Simulation summary

When a thin film exposing the (100) face of ordered W0.5Mo0.5Si2 (about 8 Å thick ({001} on the underlying tetragonal axes), with Ge for the outermost Si) is calculated with DFT (LDA), the density of states within about 0.2 eV of the Fermi energy is 0.596 states/eV per atom. When the (10-10) surface of PdAuSn2 (P-3m1) (3.7 Å film) is calculated with DFT-r2SCAN (remark: doubtful: it includes the strain energy of another functional's geometry), the surface energy per unit area is 0.73 J/m^2. We ran SevenNet-l3i5 (machine-learned potential) on the (100) monoclinic NbAs2 surface (C2/m) (16.3 Å film) and found that its surface energy per unit area is 1.30 J/m^2. We ran DFT-PBE on the (101) surface of Ni2B (I4/mcm) (4.9 Å film) and found that its work function is 4.96 eV. We ran SevenNet-l3i5 (machine-learned potential) on the neutral Si(Zn) defect in chalcopyrite-type ZnSiP2 (32-atom cell, from the pure elements) and found that its energy of formation is 1.31 eV. We ran DFT-PBEsol on Hf substituting for Zr in Zn4ZrSb2As2 (P4/mmm) (1 in 4) and found that its lattice parameter a is 3.933 Å, its cell parameter along the c axis is 12.65 Å, its average distance from the dopant site to its 6 nearest neighbors is 2.800 Å and its ΔV/V (per-atom volumes) is -0.220 %. When beta-brass (CuZn) is calculated with DFT-PBEsol, the lattice parameter a is 2.914 Å, the density is 8.650 g/cm3, the average nearest-neighbor distance is 2.524 Å and the shortest interatomic distance d_min is 2.524 Å. Experimentally, it has a = 2.94 Å (β', B2, phase below 450 °C) and a density of 8.32 g/cm³ (zhanghengite, calculated from X-ray cell). When the neutral H(i) defect in monoclinic GeSi2N4 (P2_1/m) (28-atom cell, from the pure elements) is calculated with PET-OMat-S (machine-learned potential), the energy of formation is 1.14 eV.